DFT results

When bis(cyclopentadienyl)dihydridomolybdenum adsorbed on a full inhibitor layer of bis(dimethylamino)dimethylsilane (bound by SiMe2(NMe2)2 + H* → SiC4H12N* + C2H7N; 2.1 per nm²), less one molecule per cell, on OH-terminated amorphous SiO2 (4.1 OH nm⁻²) (1.45 nm² surface unit cell) is calculated with transition-state theory on ωB97M-V//r²SCAN+rVV10 (remark: not checked against measurements; one patch of a glass that a learned potential made; the reference layer relaxed to a lower form; the slab has a lower form; with estimated vibrations), the Arrhenius activation energy of molecular desorption (250 °C) is 0.77 eV, the log10 of the rate constant of molecular desorption in s⁻¹ (150 °C) is 7.9, the log10 of the rate constant of molecular desorption in s⁻¹ (250 °C) is 9.7 and the log10 of the rate constant of molecular desorption in s⁻¹ (350 °C) is 10.8.
We ran a collision-limit estimate on ωB97M(2)//PBE0-D3(BJ) on the gas-phase reaction MoCl4(OiPr) → MoCl4 + OiPr (remark: not checked against measurements) and found that its log10 of an upper bound on the high-pressure rate constant in s⁻¹ (200 °C) is -9.4, its log10 of an upper bound on the high-pressure rate constant in s⁻¹ (300 °C) is -4.5 and its log10 of an upper bound on the high-pressure rate constant in s⁻¹ (400 °C) is -1.0.
We ran r²SCAN ΔSCF on r²SCAN+rVV10 geometries on a Cl atom (bonded to Ta; accepting an H bond from N; one of 5 alike) of intact adsorbed TaCl5 on amorphous Si3N4 with 4.3 NH2 and 4.3 NH per nm² (coverage 0.86 per nm²) (remark: its lab check passed, but had no case like this; one small patch, and a learned potential made the glass; the surface is metastable, as it has a lower form; a bond of the surface opens) and found that its core-level Cl 2p3/2 binding energy (from the vacuum level of the adsorbate-free surface, calibrated to one measured line) is 202.56 eV.
When Sn_Se defect in a free-standing 2H-MoSe2 monolayer is calculated with rev-vdW-DF2 (remark: such values missed their lab check), the transition level above valence band (-1/-2) is 1.85 eV, the transition level below conduction band (-1/-2) is -0.36 eV and the transition level relative to the vacuum level (-1/-2) is -3.68 eV.
When MoO2Br2* → MoOBr2* + O* on Mo(110) precovered with 5.3 Br/nm² (1.12 nm² surface supercell) is calculated with rev-vdW-DF2 (remark: this method missed its lab check on clean surfaces' barriers; the layer rearranges into a higher form than its reference, and a lower one may exist; the saddle has no imaginary mode on a rigid slab), the activation barrier from the adsorbed reactant is 0.16 eV.
When Al on Ge's site next to a vacancy of O in rutile GeO2 in P42/mnm (charge +1) is calculated with r2SCAN meta-GGA (remark: such values missed their lab check), the initial-state O 1s binding-energy shift from the perfect crystal (one atom 1.8 Å from the defect's centre) is 0.38 eV, the initial-state O 1s binding-energy shift from the perfect crystal (mean over 2 atoms 2.0 Å from the defect's centre) is -0.07 eV, the initial-state O 1s binding-energy shift from the perfect crystal (one atom 2.2 Å from the defect's centre) is -0.27 eV, the initial-state Ge 2p binding-energy shift from the perfect crystal (one atom 2.5 Å from the defect's centre) is 0.73 eV, the initial-state O 1s binding-energy shift from the perfect crystal (one atom 2.8 Å from the defect's centre) is -0.27 eV and the initial-state O 1s binding-energy shift from the perfect crystal (mean over 2 atoms 2.9 Å from the defect's centre, the lower in value of 2 sorts there) is 0.53 eV.
When N on O's site next to N on O's site in beta-Ga2O3 in C2/m (charge +1, spin 1/2, on the O site with 3 Ga at a mean 1.87 Å and the O site with 3 Ga at a mean 1.87 Å, about C2h symmetry, nucleus: Ga with 3 O at 1.82 to 1.87 Å and 1 N at 1.97 Å, 1.97 Å from the atom with the most spin, mean of 4 alike) is calculated with PBEsol on HSE06 geometries (remark: this charge is never the stable one), the quadrupole coupling eQVzz/h of ⁶⁹Ga is 25.0 MHz and the net spin on the atom (in its Voronoi cell) is 0.011 electrons.
When gaseous OsO3 (name: osmium trioxide) is calculated with CCSD(T)//ωB97X-D3(BJ), the vertical ionization energy is 11.32 eV.
We ran HSE06 on r²SCAN geometries on an In atom (bonded to 5 O; to 4 O without the defect; 2.63 Å from the defect) at interstitial H (charge -1; as H on metal; nearest metals Zn at 1.8 Å, In at 1.8 Å, In at 2.6 Å, In at 3.2 Å and Ga at 3.3 Å) in am-InGaZnO4 (remark: such values missed their lab check, which had only other elements; a learned potential made the glass; usually not the lowest form at this charge; includes a lasting rearrangement of the glass) and found that its quadrupole coupling C_Q of ¹¹⁵In is -277 MHz.
When gaseous FeF3 (name: iron trifluoride) is calculated with r²SCAN-D4//ωB97X-D3(BJ) (remark: not checked against measurements), the vertical ionization energy is 12.37 eV, the adiabatic ionization energy is 11.80 eV, the vertical electron affinity is 2.74 eV, the adiabatic electron affinity is 2.97 eV and the anion vertical detachment energy is 3.35 eV.
We ran r²SCAN+rVV10 on an unsupported (110) nanosheet comprising 8 cationic layers of m-ZrO2 (P21/c) (surface loading of 3 HCl for every 39 Å² of each face) (remark: not checked against measurements) and found that its spacing between cation layers 1 and 2 (counted from the surface, mean of both faces) is 1.624 Å, its spacing between cation layers 2 and 3 (counted from the surface, mean of both faces) is 2.048 Å, its spacing between cation layers 3 and 4 (counted from the surface, mean of both faces) is 1.572 Å and its spacing between cation layers 4 and 5 (counted from the surface, mean of both faces) is 2.083 Å.
We ran PBE0-D3(BJ)//ωB97X-D3(BJ) on ion-pair production in the gas phase (e + SiBrI → SiBr⁺ + I⁻ + e) (remark: not checked against measurements) and found that its thermochemical threshold energy at 0 K is 7.37 eV.